Computed values

Within MACE-MPA-0 (machine-learned potential), the (101) face of tetragonal Nb5VW4 intermetallic (P4/mmm, tetragonal) (6.3 Å thick film) is found to have a surface energy γ of 3.06 J/m².

The (010) surface of Co3Si (Cmcm) (11.0 Å film) was studied in HSE06 hybrid DFT (remark: doubtful: the cells may be in different spin or electronic states, so their differences needn't come from the stated change), where its DOS within ~0.2 eV of EF equals 0.166 states/eV per atom, its spin polarisation in the vicinity of the Fermi level equals 38.75 % and its maximum spin magnetic moment on a single atom equals 1.875 Bohr magnetons.

The Al_Si defect in orthorhombic Ti5Si2Bi (Fmmm, orthorhombic) (1 in every 8 substituted) was studied in HSE06 hybrid DFT, where its substitutional energy equals 1.60 eV.

Within GGA-PBEsol, the (100) surface of Ni6SbTe2 (I4mm) (3.8 Å film) is found to have a DOS within ~0.2 eV of EF of 1.295 states/eV per atom.

Within GGA-PBEsol, Br substituting for I (site 2 of 2) in a sheet of Bi2STeI2 (1 in 12) (remark: doubtful) is found to have an electron affinity (EA) of 4.67 eV.

The (100) face of tetragonal AuAg2In intermetallic (I-4m2, tetragonal) (6.3 Å thick film) was studied in HISS, where its DOS within ~0.2 eV of EF equals 0.244 states/eV per atom.

Within r2SCAN+D3(BJ), a 2D form of monoclinic tin zirconium bromide (SnZrBr6) (C2/m, monoclinic) (number of layers: 1) is found to have an average electron effective mass of 0.69 m_0.

Within GGA-PBEsol, the (100) face of orthorhombic YPd2Ga intermetallic (Pnma, orthorhombic) (7.3 Å thick film) is found to have a surface energy γ of 1.69 J/m².